Relaxed structures from a DFT study of these cases:
- a regular Si-Si bond with added H and OH near the interface of SiO2 on Si(001)
- a regular Si-Si bond near the interface of SiO2 on Si(001)

They can include metastable forms and reference structures, such as a clean host or a free molecule. Learned potentials proposed many of the starting structures, and made any amorphous part.

A periodic cell (H8O87Si166), relaxed in r2SCAN:
261
Lattice="12.1738 0 0 0 12.1738 0 -0.3008 0.1299 29.8115" pbc="T T T"
Si 9.341 11.249 0.114
O 3.801 1.387 0.166
O 5.636 5.975 0.268
H 9.174 7.129 0.368
Si 2.59 8.995 0.435
O 10.371 10.039 0.396
Si 2.25 0.931 0.511
Si 11.9 7.659 0.479
Si 7.084 10.568 0.615
Si 5.272 1.924 0.673
Si 11.889 3.898 0.724
Si 7.099 6.616 0.677
Si 4.167 5.469 0.787
Si 9.542 3.244 0.875
O 9.889 0.224 1.103
Si 2.325 11.005 1.686
Si 10.907 9.354 1.806
Si 6.087 0.086 1.911
Si 1.077 2.409 1.941
Si 8.315 4.961 1.902
Si 12.07 5.885 1.94
Si 3.432 7.354 1.936
Si 7.115 8.596 1.944
Si 4.716 3.66 2.119
Si 9.638 1.376 2.243
Si 0.469 10.395 3.115
Si 4.153 11.573 3.158
Si 10.162 5.568 3.289
Si 1.666 6.652 3.315
Si 5.274 8 3.295
Si 9.028 9.058 3.266
Si 7.768 0.683 3.434
Si 2.841 3.081 3.366
Si 6.589 4.281 3.365
Si 11.552 1.777 3.457
Si 3.5 1.19 4.605
Si 10.823 3.702 4.644
Si 5.959 6.156 4.649
Si 1.054 8.565 4.564
Si 4.703 9.81 4.649
Si 8.416 10.931 4.631
Si 2.314 4.906 4.73
Si 9.604 7.325 4.726
Si 12.088 12.082 4.702
Si 7.16 2.489 4.768
Si 1.726 0.574 6.032
Si 5.3 1.834 6.025
Si 0.46 4.304 6.035
Si 4.16 5.514 6.04
Si 11.457 7.965 6.019
Si 2.877 9.155 5.982
Si 6.571 10.358 6
Si 10.221 11.539 6.027
Si 9.028 3.075 6.052
Si 7.769 6.723 6.052
Si 9.634 1.224 7.372
Si 1.09 2.445 7.355
Si 4.739 3.669 7.388
Si 8.398 4.894 7.408
Si 12.057 6.132 7.388
Si 3.529 7.346 7.375
Si 7.17 8.548 7.403
Si 10.827 9.748 7.419
Si 2.313 10.949 7.403
Si 5.963 12.187 7.371
Si 7.797 0.633 8.727
Si 11.451 1.845 8.736
Si 2.911 3.067 8.731
Si 1.715 6.716 8.745
Si 4.145 11.565 8.744
Si 6.569 4.266 8.757
Si 10.234 5.514 8.751
Si 5.354 7.931 8.763
Si 9 9.136 8.777
Si 0.483 10.375 8.765
Si 12.062 0.044 10.116
Si 3.53 1.239 10.086
Si 7.206 2.452 10.11
Si 10.865 3.683 10.105
Si 2.338 4.888 10.109
Si 5.957 6.087 10.131
Si 9.605 7.297 10.139
Si 1.089 8.534 10.098
Si 4.757 9.759 10.117
Si 8.403 10.992 10.101
Si 5.364 1.837 11.441
Si 2.919 9.13 11.443
Si 1.715 0.651 11.478
Si 9.034 3.095 11.469
Si 0.536 4.266 11.474
Si 4.14 5.485 11.517
Si 7.784 6.671 11.512
Si 11.448 7.912 11.465
Si 6.582 10.389 11.466
Si 10.228 11.614 11.459
Si 9.655 1.288 12.822
Si 4.788 3.63 12.848
Si -0.059 6.09 12.818
Si 7.165 8.542 12.796
Si 10.81 9.757 12.776
Si 2.306 10.955 12.77
Si 5.969 12.218 12.831
Si 1.162 2.473 12.894
Si 8.421 4.858 12.924
Si 3.508 7.34 12.854
Si 8.971 9.185 14.129
Si 0.481 10.316 14.099
Si 4.115 11.543 14.135
Si 7.807 0.744 14.162
Si 11.473 1.885 14.215
Si 10.333 5.5 14.197
Si 5.349 7.97 14.173
Si 3.035 2.999 14.284
Si 6.556 4.221 14.288
Si 1.718 6.688 14.255
Si 8.354 11.06 15.435
Si -0.114 12.143 15.434
Si 5.96 6.161 15.505
Si 9.71 7.393 15.453
Si 3.576 1.093 15.634
Si 10.906 3.694 15.641
Si 2.503 4.882 15.598
Si 1.04 8.539 15.57
Si 4.75 9.775 15.559
Si 7.14 2.39 15.756
Si 7.93 6.589 16.667
Si 10.26 11.428 16.733
Si 1.767 0.095 16.822
Si 2.817 9.341 16.846
Si 6.423 10.928 16.77
Si 8.879 3.552 16.906
Si 0.679 4.307 16.909
Si 11.245 8.458 16.904
Si 5.53 1.047 17.001
Si 4.293 5.565 17.039
O 8.277 5.062 17.151
O 10.708 9.947 17.274
O 2.308 10.812 17.347
O 0.382 5.78 17.538
H 4.787 4.336 17.731
H 10.01 0.142 17.9
O 7.832 7.626 17.925
O 1.274 0.776 18.216
O 1.054 3.365 18.194
O 3.057 8.408 18.192
O 6.869 10.168 18.168
O 9.232 3.111 18.448
O 11.38 7.844 18.415
Si 4.142 7.293 18.689
Si 11.743 6.331 18.819
Si 7.019 8.692 18.819
Si 1.608 2.11 19.048
O 10.393 5.474 18.979
O 5.529 8.088 18.984
Si 4.633 1.362 19.213
O 3.22 2.204 19.237
Si 9.693 4.161 19.604
O 4.364 12.044 19.837
O 0.509 6.256 20.113
O 5.653 2.165 20.192
O 3.745 6.717 20.186
O 7.833 8.865 20.198
O 0.828 2.001 20.462
O 10.797 3.434 20.495
O 8.442 4.668 20.463
H 2.21 10.989 20.671
O 6.119 5.771 20.815
O 8.051 1.531 21.068
H 2.448 7.991 21.068
O 8.731 11.202 21.14
Si 3.532 11.425 21.111
O 10.634 0.904 21.168
Si 11.581 2.229 21.196
Si 4.757 6.388 21.436
Si 6.594 2.068 21.505
Si 7.308 4.96 21.548
Si 8.188 9.727 21.52
Si 0.619 6.884 21.596
Si 9.143 0.493 21.663
O 1.711 8.069 21.683
O 4.328 10.179 21.771
O 11.351 7.489 21.982
O 6.751 3.553 22.131
O 3.4 0.416 22.233
O 5.102 7.743 22.232
O 4.115 5.278 22.418
O 9.339 9.046 22.395
O 6.84 9.799 22.398
O 5.927 1.096 22.629
O 0.961 5.645 22.583
O 11.841 2.71 22.718
Si 5.333 9.286 22.652
O 7.811 5.867 22.795
Si 10.496 8.219 23.125
Si 4.415 1.167 23.236
O 3.996 2.721 23.24
O 10.026 4.63 23.2
O 9.049 0.61 23.28
Si 3.975 4.261 23.669
Si 11.071 3.579 23.847
Si 9.014 5.704 23.867
O 11.483 9.135 24.035
Si 1.185 5.351 24.15
O 9.788 7.103 24.081
O 5.099 9.427 24.257
O 11.358 0.298 24.387
O 2.55 4.535 24.371
Si 9.913 1 24.583
O 4.349 0.464 24.702
O -0.018 4.411 24.71
O 10.177 2.587 24.753
O 5.117 4.514 24.803
O 1.262 6.753 24.933
O 1.796 12.056 24.895
O 4.906 7.053 25.233
O 8.466 5.169 25.286
Si 5.55 8.514 25.52
Si 0.304 12.203 25.509
Si 11.288 9.431 25.629
O 7.174 8.461 25.693
O 9.676 9.596 25.707
Si 3.162 0.116 25.751
O 9.166 0.526 25.913
Si 5.024 5.627 25.974
O -0.13 10.773 26.159
Si 1.167 7.42 26.405
O 0.369 1.336 26.498
O -0.261 8.19 26.476
Si 8.296 9.331 26.502
O 2.336 8.53 26.56
O 2.963 1.391 26.74
O 3.361 11.005 26.706
Si 7.904 5.102 26.79
O 6.398 5.762 26.842
O 7.583 10.769 26.755
O 3.788 5.287 26.947
O 4.912 8.999 26.929
O 7.563 3.588 27.223
Si 8.321 12.151 27.155
Si 3.408 9.498 27.285
Si 1.589 1.934 27.421
O 1.763 3.555 27.535
O 1.371 6.203 27.473
O 7.232 1.056 27.657
Si 2.44 5.017 27.812
O 8.927 5.88 27.782
O 8.794 8.63 27.852
H 6.563 6.795 28.221
Si 7.291 2.499 28.385
O 9.31 11.84 28.393
Si 9.111 7.268 28.688
O 1.26 1.235 28.85
O 7.133 7.192 28.909
O 10.758 7.381 28.95
O 3.167 9.431 28.887
H -0.18 4.239 29.123
O 5.897 2.62 29.228
H 6.018 10.485 29.169
O 8.569 2.66 29.355
O 2.882 5.134 29.368
O 0.843 8.483 29.78

A periodic cell (H8O87Si166), relaxed in r2SCAN:
261
Lattice="12.1738 0 0 0 12.1738 0 -0.3008 0.1299 29.8115" pbc="T T T"
O 5.82 6.081 0.13
Si 9.412 11.239 0.14
O 3.781 1.354 0.2
Si 2.525 8.946 0.386
O 10.389 9.98 0.405
Si 2.226 0.908 0.518
Si 7.287 6.673 0.648
Si 11.841 7.58 0.606
Si 7.132 10.577 0.632
Si 5.264 1.88 0.674
Si 11.885 3.874 0.721
Si 4.36 5.541 0.676
Si 9.518 3.222 0.812
O 9.981 0.174 1.162
Si 2.31 10.967 1.658
Si 10.901 9.338 1.849
Si 6.1 0.071 1.926
Si 1.092 2.411 1.943
Si 8.391 4.979 1.9
Si 3.49 7.347 1.874
Si 4.788 3.704 2.043
Si 12.118 5.813 2.018
Si 7.152 8.608 1.965
Si 9.658 1.384 2.227
Si 0.481 10.38 3.118
Si 4.152 11.552 3.14
Si 2.899 3.118 3.31
Si 6.636 4.301 3.34
Si 10.198 5.544 3.336
Si 1.747 6.632 3.302
Si 5.295 8.018 3.28
Si 9.037 9.07 3.305
Si 7.789 0.692 3.43
Si 11.56 1.8 3.464
Si 3.525 1.207 4.561
Si 5.982 6.166 4.631
Si 1.092 8.548 4.551
Si 4.716 9.811 4.648
Si 8.435 10.951 4.647
Si 10.848 3.697 4.687
Si 2.363 4.897 4.732
Si 9.629 7.324 4.742
Si 12.1 12.088 4.69
Si 7.187 2.506 4.755
Si 1.75 0.592 6.004
Si 5.321 1.841 6.004
Si 0.499 4.309 6.042
Si 4.198 5.516 6.042
Si 11.491 7.96 6.017
Si 2.897 9.155 5.984
Si 6.584 10.366 6.001
Si 10.244 11.549 6.036
Si 9.041 3.075 6.07
Si 7.784 6.726 6.053
Si 9.65 1.226 7.386
Si 1.116 2.446 7.355
Si 4.764 3.668 7.386
Si 8.412 4.9 7.415
Si 12.085 6.134 7.394
Si 3.55 7.346 7.376
Si 7.186 8.555 7.402
Si 10.853 9.75 7.415
Si 2.33 10.964 7.388
Si 5.977 12.198 7.366
Si 7.808 0.636 8.731
Si 11.472 1.853 8.739
Si 2.933 3.071 8.732
Si 4.158 11.575 8.739
Si 6.585 4.268 8.764
Si 10.253 5.519 8.752
Si 1.737 6.722 8.751
Si 5.371 7.937 8.766
Si 9.02 9.14 8.773
Si 0.504 10.387 8.761
Si -0.098 0.05 10.118
Si 3.544 1.243 10.091
Si 7.22 2.454 10.118
Si 10.88 3.689 10.109
Si 2.354 4.892 10.112
Si 5.97 6.092 10.135
Si 9.62 7.303 10.14
Si 1.106 8.545 10.098
Si 4.769 9.767 10.115
Si 8.415 10.995 10.102
Si 5.375 1.843 11.448
Si 2.932 9.139 11.446
Si 1.727 0.658 11.483
Si 9.048 3.1 11.474
Si 0.55 4.273 11.478
Si 4.152 5.492 11.523
Si 7.798 6.677 11.514
Si 11.462 7.923 11.467
Si 6.592 10.396 11.468
Si 10.239 11.622 11.461
Si 9.664 1.293 12.829
Si -0.049 6.097 12.822
Si 7.173 8.548 12.797
Si 10.819 9.767 12.78
Si 2.316 10.962 12.776
Si 5.978 12.224 12.837
Si 1.169 2.48 12.9
Si 4.795 3.635 12.854
Si 8.432 4.864 12.927
Si 3.515 7.347 12.858
Si 8.977 9.194 14.132
Si 0.488 10.326 14.106
Si 4.122 11.554 14.144
Si 7.814 0.749 14.172
Si 11.479 1.894 14.224
Si 10.342 5.505 14.202
Si 5.355 7.981 14.175
Si 3.039 3.008 14.292
Si 6.564 4.226 14.29
Si 1.724 6.696 14.263
Si 8.355 11.066 15.447
Si -0.11 12.152 15.444
Si 5.963 6.167 15.501
Si 9.716 7.401 15.452
Si 3.575 1.103 15.645
Si 2.5 4.887 15.61
Si 1.043 8.548 15.576
Si 4.758 9.785 15.565
Si 10.905 3.7 15.654
Si 7.14 2.396 15.764
Si 7.931 6.598 16.66
Si 10.263 11.435 16.739
Si 1.764 0.11 16.841
Si 2.82 9.357 16.847
Si 6.425 10.936 16.789
Si 8.873 3.56 16.921
Si 0.675 4.311 16.927
Si 11.246 8.463 16.909
Si 5.526 1.059 17.013
Si 4.297 5.575 17.036
O 8.275 5.073 17.149
O 10.714 9.954 17.28
O 2.309 10.825 17.354
O 0.375 5.784 17.557
H 4.793 4.35 17.735
H 10.014 0.149 17.907
O 7.836 7.639 17.915
O 1.266 0.781 18.241
O 1.034 3.367 18.216
O 3.064 8.425 18.191
O 6.87 10.173 18.188
O 11.371 7.848 18.421
O 9.201 3.127 18.471
Si 4.142 7.303 18.682
Si 11.723 6.334 18.83
Si 7.024 8.69 18.825
O 10.371 5.479 18.985
O 5.535 8.082 18.989
Si 1.585 2.117 19.08
Si 4.613 1.378 19.221
O 3.199 2.218 19.265
Si 9.67 4.175 19.627
O 4.341 12.054 19.827
O 0.474 6.257 20.135
O 5.636 2.171 20.203
O 3.728 6.716 20.165
O 7.847 8.838 20.204
O 0.799 2.016 20.494
O 10.773 3.443 20.515
O 8.437 4.693 20.506
H 2.169 11.02 20.644
O 6.097 5.749 20.839
O 8.034 1.52 21.064
H 2.371 7.961 21.119
O 8.711 11.184 21.125
Si 3.504 11.415 21.086
O 10.608 0.892 21.157
Si 11.54 2.228 21.22
Si 4.722 6.372 21.422
Si 6.582 2.06 21.511
Si 8.165 9.716 21.526
Si 7.29 4.958 21.588
Si 0.543 6.841 21.637
Si 9.12 0.473 21.655
O 4.278 10.128 21.69
O 1.67 7.99 21.778
O 11.272 7.459 21.999
O 6.746 3.537 22.15
O 5.069 7.72 22.228
O 3.4 0.365 22.25
O 4.031 5.262 22.369
O 6.789 9.797 22.359
O 9.3 9.065 22.452
O 5.921 1.076 22.628
O 0.821 5.579 22.611
Si 5.285 9.274 22.608
O 11.735 2.68 22.76
O 7.765 5.854 22.853
Si 4.409 1.15 23.231
O 3.978 2.7 23.19
Si 10.447 8.201 23.16
O 9.016 0.567 23.273
O 9.956 4.613 23.323
Si 3.918 4.24 23.619
Si 10.986 3.525 23.924
Si 8.94 5.7 23.964
O 11.496 9.095 24.036
O 9.717 7.111 24.131
Si 1.108 5.271 24.164
O 5.024 9.449 24.205
O 2.485 4.466 24.318
O 11.325 0.31 24.39
Si 9.845 0.935 24.603
O 4.353 0.487 24.718
O 5.061 4.533 24.734
O 10.077 2.524 24.817
O -0.052 4.309 24.769
O 1.793 12.151 24.857
O 1.192 6.677 24.951
O 4.937 7.075 25.2
O 8.355 5.199 25.382
Si 5.545 8.55 25.455
O 7.175 8.536 25.498
Si 0.307 12.27 25.485
Si 11.358 9.478 25.614
Si 3.148 0.145 25.747
O 9.749 9.633 25.733
O 9.087 0.352 25.891
Si 4.973 5.635 25.919
O -0.077 10.828 26.13
Si 1.208 7.424 26.379
Si 8.373 9.137 26.417
O 0.361 1.389 26.492
O -0.137 8.319 26.528
O 2.452 8.448 26.456
O 3.297 11.001 26.67
O 2.956 1.403 26.763
Si 7.696 4.912 26.833
O 3.648 5.337 26.78
O 10.754 6.028 26.847
O 6.254 5.636 26.887
O 4.952 9.067 26.879
O 7.74 10.502 27.037
O 7.378 3.347 27.081
H 11.609 5.753 27.195
Si 3.421 9.489 27.23
Si 8.382 11.982 27.227
Si 1.581 1.954 27.436
O 8.868 7.974 27.414
O 1.32 6.226 27.509
O 1.747 3.578 27.576
O 7.246 0.844 27.731
Si 2.438 5.044 27.792
Si 9.73 6.692 27.91
O 8.62 5.485 28.043
Si 7.242 2.346 28.342
O 9.448 11.858 28.436
O 3.079 9.381 28.816
O 1.243 1.24 28.855
H -0.146 4.279 29.14
O 5.856 2.488 29.183
O 10.517 7.157 29.249
H 6.054 10.476 29.198
O 8.516 2.655 29.294
O 3.029 5.201 29.289
H 7.66 7.271 29.251
O 0.752 8.408 29.795

A periodic cell (H8O87Si166), relaxed in r2SCAN:
261
Lattice="12.1738 0 0 0 12.1738 0 -0.3008 0.1299 29.8115" pbc="T T T"
O 5.831 6.063 0.143
Si 9.404 11.234 0.134
O 3.787 1.36 0.197
Si 2.533 8.947 0.381
O 10.388 9.979 0.393
Si 2.23 0.914 0.51
Si 11.848 7.574 0.578
Si 7.129 10.569 0.631
Si 5.266 1.886 0.678
Si 11.893 3.873 0.711
Si 4.373 5.528 0.696
Si 7.296 6.652 0.667
Si 9.53 3.225 0.817
O 9.974 0.174 1.148
Si 2.315 10.969 1.651
Si 10.903 9.327 1.831
Si 6.103 0.069 1.922
Si 1.096 2.411 1.941
Si 8.398 4.966 1.92
Si 3.496 7.345 1.872
Si 12.121 5.813 2.003
Si 7.158 8.6 1.964
Si 4.796 3.697 2.065
Si 9.661 1.38 2.221
Si 0.484 10.373 3.108
Si 4.155 11.55 3.136
Si 2.899 3.112 3.316
Si 10.211 5.541 3.338
Si 1.749 6.629 3.294
Si 5.3 8.012 3.279
Si 9.044 9.065 3.299
Si 7.794 0.686 3.427
Si 6.645 4.29 3.357
Si 11.565 1.792 3.459
Si 1.097 8.544 4.545
Si 3.528 1.201 4.563
Si 5.987 6.162 4.634
Si 4.721 9.808 4.645
Si 8.441 10.945 4.643
Si 10.856 3.69 4.685
Si 2.364 4.896 4.73
Si 9.636 7.321 4.74
Si 12.105 12.08 4.684
Si 7.194 2.493 4.764
Si 1.753 0.584 6.002
Si 5.324 1.833 6.006
Si 0.505 4.304 6.042
Si 4.2 5.512 6.04
Si 11.497 7.957 6.014
Si 2.902 9.15 5.979
Si 6.59 10.362 5.997
Si 10.25 11.544 6.032
Si 9.05 3.069 6.071
Si 7.791 6.723 6.053
Si 9.658 1.22 7.385
Si 1.122 2.439 7.354
Si 4.768 3.663 7.384
Si 8.418 4.895 7.413
Si 12.089 6.13 7.392
Si 3.555 7.343 7.374
Si 7.192 8.551 7.401
Si 10.859 9.745 7.413
Si 2.334 10.958 7.386
Si 5.982 12.191 7.366
Si 7.814 0.631 8.729
Si 11.479 1.847 8.739
Si 2.939 3.065 8.731
Si 1.742 6.718 8.749
Si 4.163 11.568 8.738
Si 6.591 4.263 8.761
Si 10.259 5.514 8.751
Si 5.376 7.932 8.763
Si 9.026 9.137 8.771
Si 0.509 10.383 8.76
Si -0.091 0.045 10.119
Si 3.55 1.238 10.089
Si 7.226 2.45 10.115
Si 10.886 3.684 10.107
Si 2.359 4.887 10.11
Si 5.975 6.088 10.132
Si 9.626 7.299 10.138
Si 1.111 8.541 10.097
Si 4.774 9.762 10.114
Si 8.422 10.99 10.101
Si 5.382 1.838 11.445
Si 2.937 9.134 11.445
Si 1.734 0.653 11.483
Si 9.053 3.095 11.472
Si 0.556 4.269 11.476
Si 4.158 5.487 11.52
Si 7.803 6.673 11.512
Si 11.467 7.919 11.466
Si 6.598 10.39 11.466
Si 10.245 11.618 11.461
Si 9.67 1.289 12.83
Si -0.043 6.093 12.819
Si 7.179 8.543 12.796
Si 10.824 9.762 12.778
Si 2.323 10.957 12.776
Si 5.985 12.218 12.834
Si 1.176 2.475 12.898
Si 4.801 3.631 12.851
Si 8.437 4.86 12.924
Si 3.522 7.343 12.857
Si 8.982 9.191 14.131
Si 0.493 10.322 14.103
Si 4.131 11.549 14.144
Si 7.819 0.742 14.17
Si 11.486 1.893 14.223
Si 10.347 5.504 14.199
Si 5.362 7.976 14.174
Si 3.046 3.003 14.29
Si 6.569 4.222 14.287
Si 1.73 6.692 14.259
Si 8.361 11.061 15.449
Si -0.104 12.149 15.44
Si 5.968 6.163 15.5
Si 9.72 7.397 15.452
Si 3.584 1.098 15.643
Si 2.507 4.883 15.606
Si 1.049 8.543 15.573
Si 4.767 9.78 15.566
Si 10.913 3.702 15.651
Si 7.144 2.39 15.759
Si 7.937 6.592 16.661
Si 10.272 11.432 16.738
Si 1.771 0.104 16.834
Si 2.826 9.352 16.842
Si 6.434 10.927 16.796
Si 8.878 3.553 16.91
Si 0.683 4.313 16.925
Si 11.253 8.46 16.907
Si 5.533 1.053 17.016
Si 4.302 5.571 17.034
O 8.28 5.065 17.146
O 10.723 9.951 17.279
O 2.317 10.82 17.35
O 0.406 5.785 17.571
H 4.798 4.345 17.732
H 10.024 0.146 17.906
O 7.839 7.625 17.922
O 1.273 0.773 18.235
O 1.036 3.36 18.208
O 3.069 8.421 18.187
O 6.879 10.161 18.195
O 11.375 7.843 18.419
O 9.204 3.115 18.459
Si 4.143 7.297 18.68
Si 11.733 6.332 18.831
Si 7.028 8.677 18.832
O 10.388 5.464 18.968
O 5.537 8.074 18.995
Si 1.587 2.11 19.07
Si 4.617 1.381 19.223
O 3.199 2.216 19.263
Si 9.671 4.169 19.609
O 4.348 12.059 19.835
O 5.633 2.182 20.207
O 0.46 6.265 20.155
O 3.717 6.714 20.163
O 7.851 8.816 20.216
O 0.792 2.007 20.48
O 10.758 3.432 20.513
O 8.43 4.707 20.469
H 2.155 11.054 20.634
O 6.078 5.739 20.83
O 8.018 1.48 21.058
H 2.374 7.987 21.106
O 8.745 11.147 21.14
Si 3.492 11.429 21.087
O 10.602 0.883 21.155
Si 11.535 2.217 21.207
Si 4.709 6.371 21.422
Si 6.582 2.059 21.512
Si 8.153 9.697 21.539
Si 7.29 4.962 21.558
Si 0.545 6.876 21.644
Si 9.118 0.452 21.654
O 4.242 10.128 21.691
O 1.67 8.027 21.762
O 11.277 7.511 22.006
O 6.779 3.539 22.14
O 3.394 0.381 22.25
O 5.068 7.723 22.216
O 6.76 9.821 22.336
O 4.019 5.27 22.378
O 9.239 9.019 22.512
O 5.907 1.103 22.641
O 0.821 5.632 22.64
Si 5.262 9.28 22.599
O 11.746 2.674 22.744
O 7.774 5.881 22.811
Si 4.393 1.17 23.239
O 3.946 2.717 23.21
Si 10.447 8.212 23.184
O 9.007 0.551 23.271
O 9.945 4.595 23.259
Si 3.899 4.259 23.639
Si 10.979 3.521 23.889
Si 8.935 5.672 23.917
O 11.47 9.115 24.075
Si 1.086 5.299 24.194
O 9.776 7.057 24.155
O 5.011 9.452 24.196
O 2.473 4.511 24.346
O 11.323 0.344 24.383
Si 9.834 0.946 24.594
O 4.341 0.496 24.72
O -0.087 4.322 24.748
O 5.058 4.542 24.739
O 10.051 2.539 24.783
O 1.781 12.165 24.867
O 1.114 6.685 25.014
O 4.93 7.08 25.198
O 8.368 5.17 25.34
Si 5.533 8.557 25.448
Si 0.296 0.142 25.49
O 7.166 8.549 25.49
Si 11.348 9.524 25.654
Si 3.14 0.158 25.755
H 10.596 6.567 25.832
O 9.734 9.622 25.776
O 9.086 0.376 25.892
Si 4.985 5.645 25.928
O -0.118 10.892 26.154
Si 1.19 7.436 26.445
O 2.444 8.466 26.441
Si 8.33 9.173 26.439
O 0.358 1.44 26.485
O -0.117 8.397 26.576
O 10.73 6.238 26.727
O 3.292 11.015 26.676
O 2.952 1.421 26.763
Si 7.724 4.919 26.812
O 3.687 5.333 26.817
O 6.296 5.669 26.86
O 4.946 9.079 26.871
O 7.688 10.552 27.003
O 7.381 3.366 27.083
Si 3.413 9.496 27.223
Si 8.365 12.011 27.222
Si 1.582 1.988 27.436
O 8.777 8.044 27.497
O 1.757 3.606 27.576
O 1.394 6.287 27.586
O 7.239 0.874 27.735
Si 2.456 5.066 27.819
Si 9.714 6.765 27.87
O 8.682 5.489 27.996
Si 7.242 2.373 28.35
O 9.429 11.847 28.425
O 1.245 1.26 28.849
O 3.083 9.383 28.811
H -0.148 4.277 29.129
O 5.859 2.514 29.194
O 10.546 7.152 29.2
H 6.051 10.468 29.196
O 8.522 2.675 29.294
O 3.052 5.16 29.32
H 7.686 7.216 29.271
O 0.759 8.416 29.791
